Calculated properties

trigonal MgBeZn₂Se₄ (space group P3m1, No. 156); HSE06; calculated minimum direct band gap: 3.005 eV
Al2CO (space group P-4m2), +1.5% biaxial strain in the (001) plane; revM11; calculated minimum direct band gap: 7.819 eV
tetragonal Ca₄BiTe₂Cl (space group I4/mmm, No. 139); r2SCAN50; calculated minimum direct band gap: 3.931 eV
tetragonal Ca₄Zr₃O₁₀ (space group I4/mmm, No. 139); HSE06; calculated minimum direct band gap: 5.157 eV
monoclinic Sn₂PtS₃Se₃ (space group Cm, No. 8), at 2 GPa; DD-RSH-CAM; calculated minimum direct band gap: 1.794 eV
RbNaAuBi (space group Ama2); HSE06; calculated minimum direct band gap: 1.132 eV; G_H: 3.84 GPa; Hill-averaged Young's modulus: 10.70 GPa; Poisson's ratio (Voigt–Reuss–Hill average): 0.394; polycrystalline longitudinal sound velocity: 1.879 km s⁻¹; polycrystalline shear wave velocity: 0.786 km s⁻¹
anti-K2NiF4-type Ca₄As₂O, on the lattice of Ca4P2O; HSE06; calculated minimum direct band gap: 2.215 eV
trigonal BaPbSO₆ (space group P312, No. 149), on the lattice of RaPbSO6; r2SCAN; calculated minimum direct band gap: 1.939 eV
trigonal Zn₆S₃SeTe₂ (space group P3m1, No. 156); r2SCAN+rVV10; calculated minimum direct band gap: 0.729 eV
rhombohedral K₃AuC₄N₄ (space group R3c, No. 161); M06-SX; calculated minimum direct band gap: 5.978 eV
rhombohedral KRb₂InCl₆ (space group R3̄, No. 148), on the lattice of Cs2KInCl6; r2SCAN; calculated minimum direct band gap: 4.354 eV
rhombohedral IGZO (space group R3m, No. 160), -4.5% uniaxial strain along [11-20]; HSE06; calculated minimum direct band gap: 2.940 eV; E_strain: 14.17 meV atom⁻¹; applied uniaxial stress (σ > 0 for tension): -8.816 GPa [experiment: unstrained InGaZnO4 (R-3m): band gap 3.5 eV (single crystal)]